Computed values

Calculations on MoW3S4Se4 [P1] with HSE06+D3(BJ) yield an energy of mixing from MoSSe and WSSe in the Cm structure of -1.924 meV/atom.
Calculations on SnZrI6 [R-3] with DFT (PBEsol) (remark: without LO-TO splitting) yield a highest zone-center phonon frequency of 161 cm-1.
With MS-PBEl, we obtain for TiNbCr4 [F-43m] a density of states within about 0.2 eV of the Fermi level of 0.610 states/eV per atom.
With r²SCAN+SOC, we obtain for W2VMoC4 [R3m] a density of states within about 0.2 eV of the Fermi level of 0.550 states/eV per atom.
With rev-vdW-DF2, we obtain for ordered In0.75Ga0.25Sb [R3m] (remark: doubtful: it includes the strain energy of another functional's geometry) a formation energy of -0.1 eV/atom.
With DFT (PBEsol), we obtain for In4AsPSb2 [I-4] (uniaxial strain ∥ [001]: +1%) a volume of 31 Å³/atom.
Calculations on YSbO3 [R3m] with hybrid DFT (HSE06) yield a volume of 18 Å³/atom.
Calculations on La2Rh4FeNiB2 [I4/mmm] with DFT (r2SCAN) yield a net magnetic moment of 0.2 μB/atom.
With EV93, we obtain for Be2SnPbP4 [I-4] a hole mass (harmonic mean over directions) of 0.224 m_e.
With SevenNet-l3i5 (machine-learned potential), we obtain for Ca2Ag3Sn [R-3m] (remark: without LO-TO splitting) a highest zone-center phonon frequency of 150 cm-1.
Calculations on ordered Sb2Te2.75S0.25 [Pm] with r²SCAN+D3(BJ) yield a highest zone-centre vibration of the computed cell of 280.8 cm⁻¹ and an energy of mixing from Sb2S3 and Sb2Te3 in the Pnma structure of 7.443 meV/atom.
With hybrid DFT (HSE06), we obtain for La2InFeO6 [R-3] (remark: not the ground state; doubtful) a hole mass (harmonic mean over directions) of 0.940 m_e.
With SG4, we obtain for Ta3Pt4Cu [Pmmm] a formation energy of -0.5 eV/atom.
Calculations on HfSSe [P3m1] with rVV10 yield a computed band gap of 0.3 eV.
Calculations on PbNb2O6 [C2/m] (+3% (001) biaxial strain) with MACE-MPA-0 (machine-learned potential) yield a lowest optical phonon at the zone centre (negative if imaginary) of 48.18 cm⁻¹.
Calculations on ZrSn2SiO8 [Cmm2] with DFT (LDA) yield a hole mass (harmonic mean over directions) of 1.698 m_e.